Q: What does MACE-MPA-0 (machine-learned potential) give for MnFe₇ intermetallic (space group Fm3̄m, No. 225)?
A: The lowest optical phonon at the zone centre (negative if imaginary) is 103.0 cm⁻¹.

Q: What does MACE-MPA-0 (machine-learned potential) give for HfZr₂Ru₃ intermetallic (space group P4/mmm, No. 123)?
A: The lowest optical phonon at the zone centre (negative if imaginary) is 73.35 cm⁻¹.

Q: What does r²SCAN give for BaPbLu4O8 (space group Amm2) (-1.5% biaxial strain in the (001) plane)?
A: The lowest optical phonon at the zone centre (negative if imaginary) is 19.94 cm⁻¹, the mean electronic relative permittivity is 4.570 and the long-wavelength refractive index (mean over directions) is 2.138.

Task: estimate the rVV10 result for Sc₃BiSeTe₅ (space group Cm, No. 8).
Answer: lowest optical phonon at the zone centre (negative if imaginary) 42.08 cm⁻¹

Q: What does PET-MAD-S 1.6 (machine-learned potential) give for CsAuF₆ (cesium gold fluoride) (space group R3̄m, No. 166) (biaxially strained by +0.5% in the (0001) plane)?
A: The lowest optical phonon at the zone centre (negative if imaginary) is -53.58 cm⁻¹.

Q: What does PBEsol give for CsRbCdBe2O4 (space group Cm)?
A: The lowest optical phonon at the zone centre (negative if imaginary) is 50.56 cm⁻¹, the mean electronic relative permittivity is 3.828 and the long-wavelength refractive index (mean over directions) is 1.957.

Q: What does HISS give for RbIn2BiI6 (space group R3)?
A: The lowest optical phonon at the zone centre (negative if imaginary) is 23.19 cm⁻¹.

Q: What does PBEsol give for AuSnSb (gold tin antimonide) (space group P2₁3, No. 198)?
A: The lowest optical phonon at the zone centre (negative if imaginary) is 45.27 cm⁻¹.